Q: What does binary-encounter-Bethe (BEB) theory on G0W0 levels//ωB97X-D3(BJ) give for gaseous AuMe(NH3) (name: ammine(methyl)gold) (remark: not checked against measurements)?
A: The electron-impact total ionization cross section (TICS) at 70 eV is 15.0 Å², the electron-impact total ionization cross section (TICS) at 100 eV is 14.5 Å², the electron-impact total ionization cross section (TICS) at 200 eV is 11.6 Å², the electron-impact total ionization cross section (TICS) at 500 eV is 6.84 Å² and the electron-impact total ionization cross section (TICS) at 1000 eV is 4.16 Å².

Q: What does binary-encounter-Bethe (BEB) theory on G0W0 levels//ωB97X-D3(BJ) give for gaseous PH2Ph (name: phenylphosphine) (remark: not checked against measurements)?
A: The electron-impact total ionization cross section (TICS) at 70 eV is 18.5 Å², the electron-impact total ionization cross section (TICS) at 100 eV is 17.7 Å², the electron-impact total ionization cross section (TICS) at 200 eV is 13.7 Å², the electron-impact total ionization cross section (TICS) at 500 eV is 7.86 Å² and the electron-impact total ionization cross section (TICS) at 1000 eV is 4.73 Å².

Task: estimate the binary-encounter-Bethe (BEB) theory on G0W0 levels//ωB97X-D3(BJ) result for gaseous BBr3(SMe2) (name: tribromo(dimethyl sulfide)boron) (remark: not checked against measurements).
Answer: electron-impact total ionization cross section (TICS) at 70 eV 25.2 Å², electron-impact total ionization cross section (TICS) at 100 eV 23.7 Å², electron-impact total ionization cross section (TICS) at 200 eV 17.8 Å², electron-impact total ionization cross section (TICS) at 500 eV 9.99 Å² and electron-impact total ionization cross section (TICS) at 1000 eV 5.95 Å²

Task: estimate the binary-encounter-Bethe (BEB) theory on G0W0 levels//ωB97X-D3(BJ) result for gaseous HtBu-amd (name: N,N'-di-tert-butylacetamidine) (remark: not checked against measurements).
Answer: electron-impact total ionization cross section (TICS) at 70 eV 34.0 Å², electron-impact total ionization cross section (TICS) at 100 eV 33.0 Å², electron-impact total ionization cross section (TICS) at 200 eV 26.0 Å², electron-impact total ionization cross section (TICS) at 500 eV 15.2 Å² and electron-impact total ionization cross section (TICS) at 1000 eV 9.17 Å²

Task: estimate the binary-encounter-Bethe (BEB) theory on G0W0 levels//ωB97X-D3(BJ) result for gaseous Ge(SiH3)2 (name: bis(silyl)germanium) (remark: not checked against measurements).
Answer: electron-impact total ionization cross section (TICS) at 70 eV 13.9 Å², electron-impact total ionization cross section (TICS) at 100 eV 12.6 Å², electron-impact total ionization cross section (TICS) at 200 eV 9.00 Å², electron-impact total ionization cross section (TICS) at 500 eV 4.87 Å² and electron-impact total ionization cross section (TICS) at 1000 eV 2.86 Å²

Task: estimate the binary-encounter-Bethe (BEB) theory on G0W0 levels//ωB97X-D3(BJ) result for gaseous MoOF2 (name: difluorooxomolybdenum) (remark: not checked against measurements).
Answer: electron-impact total ionization cross section (TICS) at 70 eV 7.98 Å², electron-impact total ionization cross section (TICS) at 100 eV 8.35 Å², electron-impact total ionization cross section (TICS) at 200 eV 7.42 Å², electron-impact total ionization cross section (TICS) at 500 eV 4.78 Å² and electron-impact total ionization cross section (TICS) at 1000 eV 3.01 Å²

Task: estimate the binary-encounter-Bethe (BEB) theory on G0W0 levels//ωB97X-D3(BJ) result for gaseous Ti(OMe)3(OSiMe3) (name: trimethoxo(trimethylsiloxo)titanium) (remark: not checked against measurements).
Answer: electron-impact total ionization cross section (TICS) at 70 eV 33.0 Å², electron-impact total ionization cross section (TICS) at 100 eV 32.5 Å², electron-impact total ionization cross section (TICS) at 200 eV 26.3 Å², electron-impact total ionization cross section (TICS) at 500 eV 15.7 Å² and electron-impact total ionization cross section (TICS) at 1000 eV 9.56 Å²

Q: What does binary-encounter-Bethe (BEB) theory on G0W0 levels//ωB97X-D3(BJ) give for gaseous SbEt (name: ethylantimony) (remark: not checked against measurements)?
A: The electron-impact total ionization cross section (TICS) at 70 eV is 11.3 Å², the electron-impact total ionization cross section (TICS) at 100 eV is 10.5 Å², the electron-impact total ionization cross section (TICS) at 200 eV is 7.83 Å², the electron-impact total ionization cross section (TICS) at 500 eV is 4.37 Å² and the electron-impact total ionization cross section (TICS) at 1000 eV is 2.60 Å².

Q: What does binary-encounter-Bethe (BEB) theory on G0W0 levels//ωB97X-D3(BJ) give for gaseous InMe3(PMe3) (name: trimethyl(trimethylphosphine)indium) (remark: not checked against measurements)?
A: The electron-impact total ionization cross section (TICS) at 70 eV is 28.8 Å², the electron-impact total ionization cross section (TICS) at 100 eV is 27.6 Å², the electron-impact total ionization cross section (TICS) at 200 eV is 21.6 Å², the electron-impact total ionization cross section (TICS) at 500 eV is 12.6 Å² and the electron-impact total ionization cross section (TICS) at 1000 eV is 7.65 Å².

Task: estimate the binary-encounter-Bethe (BEB) theory on G0W0 levels//ωB97X-D3(BJ) result for gaseous SiMe2Br (name: bromodimethylsilicon) (remark: not checked against measurements).
Answer: electron-impact total ionization cross section (TICS) at 70 eV 14.3 Å², electron-impact total ionization cross section (TICS) at 100 eV 13.5 Å², electron-impact total ionization cross section (TICS) at 200 eV 10.2 Å², electron-impact total ionization cross section (TICS) at 500 eV 5.72 Å² and electron-impact total ionization cross section (TICS) at 1000 eV 3.41 Å²

Q: What does binary-encounter-Bethe (BEB) theory on G0W0 levels//ωB97X-D3(BJ) give for gaseous TiCl2(OEt) (name: dichloro(ethoxo)titanium) (remark: not checked against measurements)?
A: The electron-impact total ionization cross section (TICS) at 70 eV is 17.7 Å², the electron-impact total ionization cross section (TICS) at 100 eV is 17.3 Å², the electron-impact total ionization cross section (TICS) at 200 eV is 13.9 Å², the electron-impact total ionization cross section (TICS) at 500 eV is 8.18 Å² and the electron-impact total ionization cross section (TICS) at 1000 eV is 4.97 Å².

Q: What does binary-encounter-Bethe (BEB) theory on G0W0 levels//ωB97X-D3(BJ) give for gaseous Hf(NH2)4 (name: tetraamidohafnium) (remark: not checked against measurements)?
A: The electron-impact total ionization cross section (TICS) at 70 eV is 16.9 Å², the electron-impact total ionization cross section (TICS) at 100 eV is 16.4 Å², the electron-impact total ionization cross section (TICS) at 200 eV is 13.1 Å², the electron-impact total ionization cross section (TICS) at 500 eV is 7.71 Å² and the electron-impact total ionization cross section (TICS) at 1000 eV is 4.68 Å².